Task: estimate the DFT (PBEsol) result for a neutral N-on-Ga antisite in Al₂GaN₃ (space group Cmc2₁, No. 36) (24-atom cell, μi = μi(pure element)).
Answer: E_form 7.3 eV

Q: What does LAK give for the neutral O vacancy in MgO (54-atom supercell, Mg-rich conditions) (remark: doubtful: it includes the strain energy of another functional's geometry)?
A: The E_form is 1.4 eV.

Task: estimate the PET-OMAD-S+D3(BJ) (machine-learned potential) result for a neutral Li interstitial in Ga2TeSe (space group P-6m2) (32-atom cell, from the pure elements).
Answer: E_form -0.8 eV

Task: estimate the PBE+D3(BJ) result for a neutral Mo-on-vanadium antisite in MoSTe₃V (space group P3m1, No. 156) (24-atom cell, μi = μi(pure element)).
Answer: E_form 0.3 eV

Task: estimate the PET-OMat-S (machine-learned potential) result for a neutral Mo vacancy (site 2 of 3) in ZrMoN2 (space group P-6) (36-atom cell, from the pure elements).
Answer: E_form 2.5 eV

Q: What does vdW-DF2 give for a neutral Te vacancy (site 3 of 3) in Mo2SeTe3 (space group P21/m) (24-atom cell, from the pure elements) (remark: doubtful: it includes the strain energy of another functional's geometry)?
A: The E_form is 0.9 eV.

Task: estimate the DFT (PBEsol) result for the neutral Al vacancy (site 1 of 3) in Al₆NP₅ (space group P31m, No. 157) (36-atom cell, μi = μi(pure element)) (remark: doubtful).
Answer: E_form 5.2 eV

Task: estimate the DFT (LDA) result for the neutral Pt vacancy (site 1 of 3) in Pt₃S₃Se₇Zr₂ (space group P3m1, No. 156) (45-atom cell, μi = μi(pure element)) (remark: doubtful: it includes the strain energy of another functional's geometry).
Answer: E_form 3.8 eV

Task: estimate the DFT (PBEsol) result for a neutral N-on-C antisite in CHfN₃Zr₃ (space group Pmmm, No. 47) (32-atom cell, μi = μi(pure element)).
Answer: E_form -1.8 eV

Q: What does optB88-vdW give for the neutral Li vacancy (next to 1 Br and 5 Cl) in BrCl₃Li₄ (space group C2/m, No. 12) (32-atom supercell under +3% (001) biaxial strain ({311} of the parent cubic lattice), pure-element chemical potentials) (remark: doubtful: it includes the strain energy of another functional's geometry)?
A: The E_form is 4.4 eV.

Task: estimate the DFT (PBEsol) result for the neutral Ga vacancy in AlAsGaN (space group P3m1, No. 156) (36-atom cell, μi = μi(pure element)).
Answer: E_form -0.3 eV

Q: What does PET-OMAD-S (machine-learned potential) give for the neutral Te vacancy (next to 1 Bi and 2 Sc) in a sheet of BiScSeTe₂ (20-atom cell, μi = μi(pure element))?
A: The E_form is 2.0 eV.

Q: What does PBE+D3(BJ) give for a neutral S vacancy (site 1 of 6) in ZrMoS3Te (space group P3m1) (36-atom cell, from the pure elements)?
A: The E_form is 2.8 eV.

Task: estimate the SevenNet-l3i5 (machine-learned potential) result for the neutral B vacancy (site 4 of 4) in B₆N₅P (space group R3, No. 146) (48-atom cell, μi = μi(pure element)).
Answer: E_form 3.3 eV

Q: What does rev-vdW-DF2 give for the neutral Si vacancy (site 1 of 2) in PdPtSi₂ (space group P2₁/m, No. 11) (32-atom cell, μi = μi(pure element))?
A: The E_form is 1.0 eV.

Task: estimate the DFT (PBEsol) result for the neutral Cd vacancy (site 1 of 3) in Cd₃S₅SeZn₃ (space group P3m1, No. 156) (36-atom cell, μi = μi(pure element)).
Answer: E_form 3.6 eV